First-principles data

Compound & Space group & Case & Theory & Result & lab value \\
\hline
Fe1 Ni2 Pd1 & No. 160 & -1% [0001] uniaxial strain & PBEsol & total magnetic moment per atom 1.1 μ_B/atom & - \\
Al1 In1 N4 Sc2 & No. 123 & -0.5% [001] uniaxial strain & PET-OMAD-S (machine-learned potential) & strain energy 0.240 meV per atom; stress along the uniaxial loading direction (positive for tension) -1.372 GPa & - \\
Cu1 O2 Sn1 & No. 99 & - & PBE+D3(BJ) & E$_{form}$ -0.8 eV atom⁻¹ & - \\
O3 Pb1 Ti1 & No. 38 & - & HSE06 & calculated minimum vertical band gap 3.716 eV & - \\
CaPbTi2O6 & P4/mmm & - & LDA & V/N 11 Å^3/atom & - \\
RuNb2N3 & P-3m1 & - & r2SCAN & V/N 10 Å^3/atom & - \\
Cs1 I3 V1 & No. 194 & magnetic ordering: ferromagnetic & r2SCAN & highest spin moment of any atom 2.681 μB & Cs1 I3 V1 (CsNiCl3 type, P63/mmc): ordered moment = 1.6 μB (for V, extrapolated to 0 K) \\
As1 Ga2 P1 & No. 156 & +2.4% equibiaxial strain in (0001) & HSE06@PBE & calculated bandgap 1.2 eV & unstrained GaP0.5As0.5 (alloy, F-43m): band gap = 2.05 eV \\
Al4 Ga3 P7 & No. 160 & R3m configuration, 29% heteroatomic pairs & r2SCAN & calculated minimum vertical band gap 2.362 eV & - \\
Cd1 Hg1 S1 Se1 & No. 156 & - & PET-OMAD-S (machine-learned potential) & lowest zone-center optical phonon frequency (negative if imaginary) 19.75 cm^-1 & - \\
Al5 As2 N2 P1 & No. 160 & -0.8% [0001] uniaxial strain & PBE & unit cell dimension a 3.648 Å; cell length c 45.08 Å; volumetric mass density 3.296 g/cm3; nearest-neighbor distance averaged over all atoms 2.137 Å; shortest As–X distance (X in the first shell) 2.351 Å; longest As–X distance (X = first-shell neighbor) 2.436 Å & - \\
Ba1 O6 Sn1 Ti2 & No. 225 & - & HSE06 & calculated minimum vertical band gap 2.981 eV & - \\
Hf1 Mo2 N3 & No. 187 & +2.4% equibiaxial strain in (0001) & PBEsol & DOS near E$_{F}$ (about ±0.4 eV) 0.426 states/eV per atom; strain energy 20.47 meV per atom; direction-averaged in-plane stress σ$_{ip}$ (positive for tension) 12.78 GPa & - \\
K3VO4 & I-42m & - & r2SCAN+SOC & calculated minimum vertical band gap 4.201 eV & - \\
In1 N4 Sc3 & No. 12 & -3% equibiaxial strain in (001) & PBE & harmonic mean of the directional hole effective masses 0.620 m0; strain energy 29.02 meV per atom; direction-averaged in-plane stress σ$_{ip}$ (positive for tension) -13.63 GPa & - \\
Ge2 Nb1 Si2 W1 & No. 99 & - & PET-MAD-S 1.6 (machine-learned potential) & lowest zone-center optical phonon frequency (negative if imaginary) 130.6 cm^-1 & - \\